Simulation summary

* O vacancy occupied by a single H atom in a-InGaZnO4, charge state -1, H bonded to Zn (1.77 Å) and In (1.85 Å), closest O 2.45 Å away from H: r2SCAN meta-GGA (remark: a learned potential made the glass; this method's wavenumbers just missed their lab check) frequency of the highest harmonic H mode 1426 cm-1, Bader charge on H -0.46 e
* α-cristobalite SiO2(101) with 4.9 Q3 silanols (single Si-OH) per nm², reaction O-MoOCl3* + H2O → O-MoOCl2(OH)* + HCl (co-reactant's ligand exchange; following O-H* + MoOCl4 → O-MoOCl3* + HCl; the grafted Mo is bonded to one O of the surface), lateral cell area of 1.63 nm²: ωB97M-V//r2SCAN+rVV10 with a CCSD(T) cluster correction (remark: r2SCAN+rVV10 missed its lab check on barriers) activation barrier from the adsorbed state 0.87 eV, transition-state energy relative to the separated reactants -0.03 eV, E_b,rev referenced to the adsorbed products 0.10 eV, E_a,overall incl. desorption (largest energy increase from any state to a later one) 1.22 eV
* p(2×1)-O/Mo(110) (0.5 ML, threefold hollow), Hf atom (in C11H13Hf; bonded to 11 C, and to 2 O of the surface) of reacted HfCp2Me2 (split into C11H13Hf (on O) and CH3 (on Mo)), 0.89 nm⁻² coverage: PBEsol ΔSCF on r2SCAN+rVV10 geometries (remark: not checked against measurements; other products may be lower; less sure for a transition metal in a compound) core-level Hf 4f7/2 binding-energy shift (relative to Hf bonded to 12 C in gaseous HfCp2Me2, after adding the adsorbate-free surface's work function) 0.20 eV
* hexagonal molybdenum monophosphide [P-6m2], copper diffusion via vacancies, replacing molybdenum, with a molybdenum-site vacancy as its partner: r2SCAN meta-GGA (remark: this method missed its lab check; a structure wasn't relaxed in its final electronic state; a saddle isn't fully relaxed) activation energy for diffusion with a frozen-in vacancy concentration 3.67 eV
* a-In–Ga–Zn–O with cation ratio In:Ga:Zn = 5:1:6, Zn atom (bonded to 4 O; to 5 O without the defect; 2.00 Å from the defect) at an O vacancy (charge +2; the missing O was bonded to 2 In and 2 Zn; nearest metals Zn at 2.0 Å, Zn at 2.4 Å, In at 2.4 Å, In at 2.7 Å and Zn at 3.0 Å): r2SCAN meta-GGA (remark: such values missed their lab check; a learned potential made the glass; the sign means little, as η is near 1) ⁶⁷Zn quadrupole coupling constant (C_Q) 25.4 MHz, electric field gradient asymmetry parameter 0.90
* Si(100)-(2×1), with one OH and one H on each dimer, and every OH on the same side of the row, C atom (in CH4O2S, which has no bond to the surface; bonded to 3 H and S) of reacted MeSO3H (split into CH4O2S (with no bond to the surface) and O (on Si)), coverage 0.85 per nm²: r2SCAN ΔSCF on r2SCAN+rVV10 geometries (remark: not checked against measurements; other products may be lower) C 1s core-level shift relative to C bonded to 3 H and S in gas-phase MeSO3H -2.49 eV, initial-state part of the C 1s shift (relative to C bonded to 3 H and S in gaseous MeSO3H) -1.06 eV, final-state (screening) part of the C 1s shift (relative to C bonded to 3 H and S in gaseous MeSO3H) -1.43 eV
* cubic elemental ruthenium [Fm-3m], under [111] uniaxial tensile stress: r2SCAN meta-GGA dilatation at 1% applied strain in tension 0.6 %, dilatation at 2.5% applied strain in tension 1.6 %
* adsorbed Rh monomer on clean W2N(001) in the tetragonal β-Mo2N-type phase: rev-vdW-DF2 (remark: the surface is metastable, as it has a lower form) distance to the closest W atom at the energetically most favorable site 2.63 Å, vertical adatom height in the most favourable adsorption site, referenced to the clean surface's outermost atom 1.43 Å, Bader charge at the preferred adsorption site -0.59 e, adatom spin moment magnitude (Hirshfeld) at the preferred adsorption site 0.00 μB
* free-standing (111) slab of polar orthorhombic (Pca21) HfO2 with 2 cation layers, polar c axis, 1×2 supercell, 1 O²⁻ added to the positive surface and as many removed from the negative surface per 90 Å² cell, surfaces labeled by the as-cut polarization: HSE06 on r2SCAN+rVV10 geometries (remark: not checked against measurements) relative energy of the parent bulk polymorph, referenced to bulk monoclinic P21/c 72.4 meV per cation
* titanium(III) nitride, titanium-vacancy-assisted migration of titanium-site indium, path: the lowest for long-range travel: r2SCAN meta-GGA (remark: a rival form or path lies close; not checked against measurements) migration volume (positive if pressure raises the barrier) 6.8 Å3, lowest slope of migration energy vs. tensile biaxial strain in the (001) plane among hop orientations -284 meV/%, strain derivative of the migration barrier for biaxial strain in the (001) plane (tensile positive), maximum over orientations -153 meV/%, min. dE_m/dε over orientations (uniaxial stress ∥ [100], tensile ε > 0) -116 meV/%, max. dE_m/dε over orientations (uniaxial stress ∥ [100], tensile ε > 0) -9 meV/%
* GaN(10-10), with one OH on each top Ga and one H on each top N, etch step *Ga + *OH + HCl(g) → *Ga-Cl + H2O(g) (HCl turning OH into H2O), 0.99 nm² cell: HSE06-D3(BJ)//r2SCAN+rVV10 (remark: not checked against measurements; a higher saddle may lie on the way; the saddle covers only a later part of the step) forward barrier from the starting geometry of the path 0.23 eV, transition-state energy relative to the separated reactants -0.70 eV, effective activation energy E_a,eff (largest rise from any state to any subsequent state, desorption included) 0.58 eV